SnO2 (tetragonal, P42/mnm) with 6.25% Sb occupancy of the Sn site (1.7×10²¹ cm⁻³), periodic charge-neutral doping, pristine r2SCAN lattice constants, SOC not included
functional: TASK on r2SCAN geometries
remark: the same calculation in HSE06 missed its lab check
calculated bandgap shift of the undoped host with the same number of added electrons and a uniform compensating background: -0.030 eV
optical band gap widening (undoped host, same electron concentration, jellium background): 1.717 eV
optical mass of the pristine host at the same free-electron density with compensating jellium: 0.456 m_e
Drude plasma frequency of the pristine host with the same electron concentration and a uniform compensating background: 2.28 eV

V-doped 2H-MoS2 (P63/mmc, 12.5% of Mo sites substituted, 2.3×10²¹ cm⁻³), bulk layered structure, periodically repeated neutral impurities, r2SCAN+rVV10 lattice of the pure host, spin-orbit coupling not included
functional: LAK on r2SCAN+rVV10 geometries
remark: the same calculation in HSE06 missed its lab check
calculated change in E_g on adding as many holes to the undoped host in jellium: 0.011 eV
optical mass m_opt with the acceptors replaced by host atoms and jellium at the same hole count: 0.978 m_e
unscreened free-carrier plasma energy of the dopant-free host under p-type jellium doping to the same carrier concentration: 1.80 eV